{"formula": "ordered Ta3W0.5Mo0.5", "sg": "Fmmm", "xc": "PBEsol", "density of states within about 0.4 eV of the Fermi level [states/eV per atom]": 1.066}
{"formula": "ordered Mg0.125Zn0.875Se", "sg": "I-42m", "xc": "LDA", "remark": "doubtful: it includes the strain energy of another functional's geometry", "formation energy [eV/atom]": -0.6}
{"formula": "Ga2B2N3As", "sg": "P3m1", "xc": "RPA@r2SCAN", "formation energy [eV/atom]": -0.1}
{"formula": "Ga2GdSb", "sg": "P4/mmm", "xc": "PBEsol", "formation energy [eV/atom]": -0.6}